DFT results

DFT (r2SCAN) predicts that Ag1 Al3 (P4/mmm) has a lowest optical phonon at the zone centre (negative if imaginary) of 76.64 cm⁻¹.
PBE+D3(BJ) predicts that 1T-hafnium diselenide (P-3m1) (-1.6% uniaxial strain along [11-20]) has a lowest optical phonon at the zone centre (negative if imaginary) of 95.68 cm⁻¹.
DFT-PBE gives wurtzite aluminum antimonide (-0.5% biaxial strain in the (11-20) plane) a lowest optical phonon at the zone centre (negative if imaginary) of 46.04 cm⁻¹.
PET-MAD-S 1.6 (machine-learned potential) predicts that ordered AlP0.5Sb0.5 (P3m1) has a lowest optical phonon at the zone centre (negative if imaginary) of 77.49 cm⁻¹.
DFT-PBE gives B2 Ge1 O6 Pb1 (R-3) a lowest optical phonon at the zone centre (negative if imaginary) of 89.71 cm⁻¹.
PET-MAD-S 1.6 (machine-learned potential) gives ordered Cd0.8Zn0.2Te (R3m) a lowest optical phonon at the zone centre (negative if imaginary) of 18.18 cm⁻¹.
PET-OMat-S (machine-learned potential) gives Ag1 O6 Sc1 V2 (I-42m) a lowest optical phonon at the zone centre (negative if imaginary) of -378.5 cm⁻¹.
DFT-PBEsol gives As1 K1 Mg1 (P4/nmm) (on the lattice of KMgSb) a lowest optical phonon at the zone centre (negative if imaginary) of 75.59 cm⁻¹.
PBE+D3(BJ) gives 3R-molybdenum diselenide (-1.5% biaxial strain in the (0001) plane) a lowest optical phonon at the zone centre (negative if imaginary) of 169.6 cm⁻¹.
DFT-PBEsol gives Fe1 I1 P1 (Pmn21) (on the lattice of FeAsI) a lowest optical phonon at the zone centre (negative if imaginary) of 97.29 cm⁻¹.
PET-OMAD-S (machine-learned potential) predicts that In4PSb3 (Cm) has a lowest optical phonon at the zone centre (negative if imaginary) of 29.12 cm⁻¹.
DFT (LDA) gives As3 Ga1 In2 (I-4m2) (-2.4% biaxial strain in the (001) plane) a lowest optical phonon at the zone centre (negative if imaginary) of 46.71 cm⁻¹.
SevenNet-l3i5 (machine-learned potential) predicts that ZnSiO3 (Pmn21) has a lowest optical phonon at the zone centre (negative if imaginary) of -53.94 cm⁻¹.
DFT-PBEsol gives Al2 N1 P1 (P3m1) (-2% biaxial strain in the (0001) plane) a lowest optical phonon at the zone centre (negative if imaginary) of 143.4 cm⁻¹.
DFT (r2SCAN) gives Ag2 La1 (P6/mmm) a lowest optical phonon at the zone centre (negative if imaginary) of 74.61 cm⁻¹.
PBE+D3(BJ) gives Ge1 Mg3 O4 (Cmmm) a lowest optical phonon at the zone centre (negative if imaginary) of 67.41 cm⁻¹.
DFT-PBEsol predicts that Si2GeSn (P-4m2) (-2% biaxial strain in the (001) plane) has a lowest optical phonon at the zone centre (negative if imaginary) of 66.27 cm⁻¹.
DFT-PBE gives Bi1 Na6 Sb1 (P-6m2) a lowest optical phonon at the zone centre (negative if imaginary) of 38.63 cm⁻¹.
SevenNet-l3i5 (machine-learned potential) gives O8 Ti1 W1 Zr2 (Pm) a lowest optical phonon at the zone centre (negative if imaginary) of -200.0 cm⁻¹.
MACE-MPA-0 (machine-learned potential) gives Cs1 Hf2 O6 Y1 (P4/mmm) a lowest optical phonon at the zone centre (negative if imaginary) of -156.4 cm⁻¹.
DFT-PBE gives InGa2Al3N6 (P3m1) (-2.4% biaxial strain in the (10-10) plane) a lowest optical phonon at the zone centre (negative if imaginary) of 64.84 cm⁻¹, a mean electronic relative permittivity of 5.462 and a long-wavelength refractive index (mean over directions) of 2.337.
DFT (LDA) predicts that GeF2 (germanium difluoride) (Fm-3m) has a lowest optical phonon at the zone centre (negative if imaginary) of -98.34 cm⁻¹, a mean electronic relative permittivity of 3.900, a long-wavelength refractive index (mean over directions) of 1.975 and a birefringence (extraordinary less ordinary index) of 0.000.
PET-MAD-S 1.6+D3(BJ) (machine-learned potential) gives marcasite-type ruthenium diantimonide (+2.4% biaxial strain in the (001) plane) a lowest optical phonon at the zone centre (negative if imaginary) of 89.30 cm⁻¹.
DFT-PBEsol gives ordered Ge1.5Si1.5N4 (P-6) (+2.4% biaxial strain in the (0001) plane) a lowest optical phonon at the zone centre (negative if imaginary) of 137.3 cm⁻¹ and a mean electronic relative permittivity of 4.840.